Compound & Symmetry & Method & Result \\
\hline
SrCa2AlO & P4/mmm & r2SCAN & oxygen electric field gradient (Vzz) -0.29 ×10²¹ V/m²; O-site field-gradient asymmetry parameter 0.00; abs(CQ) for O 0.177 MHz; O NQR frequency ν_NQR (highest line) 0.053 MHz \\
rhombohedral CuTi₃S₆ & R3̄ & r2SCAN & copper electric field gradient (Vzz) 1.11 ×10²¹ V/m²; Cu-site field-gradient asymmetry parameter 0.00; abs(CQ) for Cu 5.91 MHz; Cu NQR frequency ν_NQR (highest line) 2.95 MHz; sulfur electric field gradient (Vzz) 3.27 ×10²¹ V/m²; S-site field-gradient asymmetry parameter 0.09 \\
Sc4PdZn2Al & R-3m & r2SCAN & palladium electric field gradient (Vzz) 2.68 ×10²¹ V/m²; Pd-site field-gradient asymmetry parameter 0.00; abs(CQ) for Pd 42.7 MHz; Pd NQR frequency ν_NQR (highest line) 12.8 MHz; zinc electric field gradient (Vzz) 0.44 ×10²¹ V/m²; Zn-site field-gradient asymmetry parameter 0.00 \\
tetragonal InGeSbO₆ & P4₂nm & r2SCAN & indium electric field gradient (Vzz) 5.98 ×10²¹ V/m²; In-site field-gradient asymmetry parameter 0.12; abs(CQ) for In 112 MHz; In NQR frequency ν_NQR (highest line) 18.6 MHz; germanium electric field gradient (Vzz) -2.19 ×10²¹ V/m²; Ge-site field-gradient asymmetry parameter 0.36 \\
Bi4MgO9 & P2/c & r2SCAN & magnesium electric field gradient (Vzz) -2.32 ×10²¹ V/m²; Mg-site field-gradient asymmetry parameter 0.11; abs(CQ) for Mg 11.2 MHz; Mg NQR frequency ν_NQR (highest line) 3.34 MHz \\
trigonal Ba₃AgBi₂O₉ & P3̄m1 & r2SCAN & silver electric field gradient (Vzz) -1.36 ×10²¹ V/m²; Ag-site field-gradient asymmetry parameter 0.00; bismuth electric field gradient (Vzz) 1.45 ×10²¹ V/m²; Bi-site field-gradient asymmetry parameter 0.00; abs(CQ) for Bi 14.8 MHz; Bi NQR frequency ν_NQR (highest line) 2.47 MHz \\
monoclinic Y₆P₃TeS₂ & C2/m & r2SCAN & tellurium electric field gradient (Vzz) 2.25 ×10²¹ V/m²; Te-site field-gradient asymmetry parameter 0.08; sulfur electric field gradient (Vzz) -0.40 ×10²¹ V/m²; S-site field-gradient asymmetry parameter 0.36; abs(CQ) for S 0.667 MHz; S NQR frequency ν_NQR (highest line) 0.341 MHz \\
tetragonal VAgAu₆ & P4/mmm & r2SCAN & vanadium electric field gradient (Vzz) 2.04 ×10²¹ V/m²; V-site field-gradient asymmetry parameter 0.00; abs(CQ) for V 2.56 MHz; V NQR frequency ν_NQR (highest line) 0.549 MHz; silver electric field gradient (Vzz) 0.84 ×10²¹ V/m²; Ag-site field-gradient asymmetry parameter 0.00 \\
monoclinic LiZn₂V₃O₈ & C2/c & r2SCAN+U & lithium electric field gradient (Vzz) 0.043 ×10²¹ V/m²; Li-site field-gradient asymmetry parameter 0.83; abs(CQ) for Li 0.041 MHz; Li NQR frequency ν_NQR (highest line) 0.023 MHz; zinc electric field gradient (Vzz) -1.60 ×10²¹ V/m²; Zn-site field-gradient asymmetry parameter 0.72 \\
cubic YbMgNiH₄ & P2₁3 & r2SCAN & magnesium electric field gradient (Vzz) 2.45 ×10²¹ V/m²; Mg-site field-gradient asymmetry parameter 0.00; abs(CQ) for Mg 11.8 MHz; Mg NQR frequency ν_NQR (highest line) 3.54 MHz; nickel electric field gradient (Vzz) -2.07 ×10²¹ V/m²; Ni-site field-gradient asymmetry parameter 0.00 \\
orthorhombic lanthanum silver oxysulfide & Pcca & r2SCAN & silver electric field gradient (Vzz) -14.8 ×10²¹ V/m²; Ag-site field-gradient asymmetry parameter 0.52; lanthanum electric field gradient (Vzz) 9.25 ×10²¹ V/m²; La-site field-gradient asymmetry parameter 0.18; abs(CQ) for La 46.1 MHz; La NQR frequency ν_NQR (highest line) 9.84 MHz \\
tetragonal YNb₂Pd₉ & I4/mmm & r2SCAN & yttrium electric field gradient (Vzz) -3.78 ×10²¹ V/m²; Y-site field-gradient asymmetry parameter 0.00; niobium electric field gradient (Vzz) -4.33 ×10²¹ V/m²; Nb-site field-gradient asymmetry parameter 0.00; abs(CQ) for Nb 33.5 MHz; Nb NQR frequency ν_NQR (highest line) 5.58 MHz \\
monoclinic Fe₂Pd₈Sb & C2/m & r2SCAN & iron electric field gradient (Vzz) -1.56 ×10²¹ V/m²; Fe-site field-gradient asymmetry parameter 0.26; antimony electric field gradient (Vzz) -9.40 ×10²¹ V/m²; Sb-site field-gradient asymmetry parameter 0.19; abs(CQ) for Sb 123 MHz; Sb NQR frequency ν_NQR (highest line) 36.8 MHz \\
cubic MgHfFe₄ & F4̄3m & r2SCAN & magnesium electric field gradient (Vzz) 0.00 ×10²¹ V/m²; hafnium electric field gradient (Vzz) 0.00 ×10²¹ V/m²; iron electric field gradient (Vzz) -7.14 ×10²¹ V/m²; Fe-site field-gradient asymmetry parameter 0.00 \\
RaFeAtO6 & P312 & r2SCAN+U & radium electric field gradient (Vzz) -24.5 ×10²¹ V/m²; Ra-site field-gradient asymmetry parameter 0.00; iron electric field gradient (Vzz) 1.39 ×10²¹ V/m²; Fe-site field-gradient asymmetry parameter 0.02; astatine electric field gradient (Vzz) 1.89 ×10²¹ V/m²; At-site field-gradient asymmetry parameter 0.01 \\
triclinic Li₆MnV₃(PO₄)₆ & P1 & r2SCAN+U & manganese electric field gradient (Vzz) 1.64 ×10²¹ V/m²; Mn-site field-gradient asymmetry parameter 0.32; abs(CQ) for Mn 13.1 MHz; Mn NQR frequency ν_NQR (highest line) 3.86 MHz \\
monoclinic BaCaNiF₇ & P2₁/c & r2SCAN+U & barium electric field gradient (Vzz) 8.64 ×10²¹ V/m²; Ba-site field-gradient asymmetry parameter 0.48; abs(CQ) for Ba 49.3 MHz; Ba NQR frequency ν_NQR (highest line) 25.6 MHz; calcium electric field gradient (Vzz) 2.97 ×10²¹ V/m²; Ca-site field-gradient asymmetry parameter 0.25 \\
orthorhombic Mg₂Au₈Ge & Immm & r2SCAN & magnesium electric field gradient (Vzz) -1.01 ×10²¹ V/m²; Mg-site field-gradient asymmetry parameter 0.07; abs(CQ) for Mg 4.87 MHz; Mg NQR frequency ν_NQR (highest line) 1.46 MHz; germanium electric field gradient (Vzz) 10.9 ×10²¹ V/m²; Ge-site field-gradient asymmetry parameter 0.12 \\
monoclinic Cs₃SbAt & C2/m & r2SCAN+rVV10 & antimony electric field gradient (Vzz) 41.5 ×10²¹ V/m²; Sb-site field-gradient asymmetry parameter 0.04; abs(CQ) for Sb 545 MHz; Sb NQR frequency ν_NQR (highest line) 163 MHz; astatine electric field gradient (Vzz) -6.54 ×10²¹ V/m²; At-site field-gradient asymmetry parameter 0.92 \\
monoclinic RbBrCl₆ & C2/m & r2SCAN+rVV10 & rubidium electric field gradient (Vzz) 3.79 ×10²¹ V/m²; Rb-site field-gradient asymmetry parameter 0.94; abs(CQ) for Rb 12.2 MHz; Rb NQR frequency ν_NQR (highest line) 6.95 MHz; bromine electric field gradient (Vzz) 103 ×10²¹ V/m²; Br-site field-gradient asymmetry parameter 0.06 \\
orthorhombic Ti₃TaC₄ & Cmmm & r2SCAN & tantalum electric field gradient (Vzz) 1.51 ×10²¹ V/m²; Ta-site field-gradient asymmetry parameter 0.47; abs(CQ) for Ta 116 MHz; Ta NQR frequency ν_NQR (highest line) 24.3 MHz \\
ZrTaTe4 & P-3m1 & r2SCAN+rVV10 & zirconium electric field gradient (Vzz) -4.98 ×10²¹ V/m²; Zr-site field-gradient asymmetry parameter 0.00; abs(CQ) for Zr 21.2 MHz; Zr NQR frequency ν_NQR (highest line) 6.36 MHz; tantalum electric field gradient (Vzz) -20.1 ×10²¹ V/m²; Ta-site field-gradient asymmetry parameter 0.00 \\
triclinic Rb₄PoO₄ & P1̄ & r2SCAN & polonium electric field gradient (Vzz) -39.2 ×10²¹ V/m²; Po-site field-gradient asymmetry parameter 0.07 \\
monoclinic Ti₂Mn₂C₃ & C2/m & r2SCAN & titanium electric field gradient (Vzz) 4.74 ×10²¹ V/m²; Ti-site field-gradient asymmetry parameter 0.13; abs(CQ) for Ti 28.3 MHz; Ti NQR frequency ν_NQR (highest line) 6.06 MHz; manganese electric field gradient (Vzz) -4.19 ×10²¹ V/m²; Mn-site field-gradient asymmetry parameter 0.11 \\
V3W4Cr & P4/mmm & r2SCAN & chromium electric field gradient (Vzz) -1.13 ×10²¹ V/m²; Cr-site field-gradient asymmetry parameter 0.00; abs(CQ) for Cr 4.08 MHz; Cr NQR frequency ν_NQR (highest line) 2.04 MHz \\
triclinic C₁₅H₁₃NO₃ & P1̄ & r2SCAN+rVV10 & nitrogen electric field gradient (Vzz) -4.69 ×10²¹ V/m²; N-site field-gradient asymmetry parameter 0.26; abs(CQ) for N 2.32 MHz; N NQR frequency ν_NQR (highest line) 1.88 MHz \\
monoclinic TlSr₅I₅ & C2/m & r2SCAN+rVV10 & thallium electric field gradient (Vzz) 10.9 ×10²¹ V/m²; Tl-site field-gradient asymmetry parameter 0.23 \\
monoclinic Ba₂(CN₂)BrCl & Cm & r2SCAN+rVV10 & chlorine electric field gradient (Vzz) 0.38 ×10²¹ V/m²; Cl-site field-gradient asymmetry parameter 0.71; abs(CQ) for Cl 0.756 MHz; Cl NQR frequency ν_NQR (highest line) 0.408 MHz \\
tetragonal CuAuZn₂ & I4/mmm & r2SCAN & copper electric field gradient (Vzz) 2.69 ×10²¹ V/m²; Cu-site field-gradient asymmetry parameter 0.00; abs(CQ) for Cu 14.3 MHz; Cu NQR frequency ν_NQR (highest line) 7.16 MHz; zinc electric field gradient (Vzz) -0.69 ×10²¹ V/m²; Zn-site field-gradient asymmetry parameter 0.00 \\
rhombohedral MnAu₆Zn₁₂ & R3̄ & r2SCAN & manganese electric field gradient (Vzz) 1.01 ×10²¹ V/m²; Mn-site field-gradient asymmetry parameter 0.00; abs(CQ) for Mn 8.02 MHz; Mn NQR frequency ν_NQR (highest line) 2.41 MHz \\
orthorhombic Ca₃Cu₂Al₃ & Pnma & r2SCAN & copper electric field gradient (Vzz) -0.87 ×10²¹ V/m²; Cu-site field-gradient asymmetry parameter 0.99; abs(CQ) for Cu 4.61 MHz; Cu NQR frequency ν_NQR (highest line) 2.66 MHz \\
C18H48GeSi4 & R3 & r2SCAN+rVV10 & germanium electric field gradient (Vzz) 3.61 ×10²¹ V/m²; Ge-site field-gradient asymmetry parameter 0.00; abs(CQ) for Ge 17.1 MHz; Ge NQR frequency ν_NQR (highest line) 2.86 MHz \\